Calculated properties

Zn4B6O12Se (space group I-43m), neutral O vacancy, O-rich by r2SCAN meta-GGA → defect formation energy without geometry optimisation 7.03 eV, change in net magnetic moment 0.0 μ_B
Dy2Co7B3(10-11) (space group P6/mmm), Dy-terminated, with CoB and 3 Co beneath and, on the other side, CoB-terminated, with 3 Co beneath by r2SCAN meta-GGA → surface energy γ̄ (mean of top and bottom surfaces) 2.46 J/m², mean surface stress (f_xx + f_yy)/2 (tension positive) 1.4 N/m